* ZnTa2O6 [Imm2], (100) surface, 5.6 Å film: HISS theoretical smallest direct gap 6.160 eV; vs lab value: bulk ZnTa2O6 (Pbcn): band gap = 4.36 eV
* Al$_2$SiS [I-42d, tetragonal], (110)-oriented surface, 15.7 Å film: HSE06 theoretical smallest direct gap 1.252 eV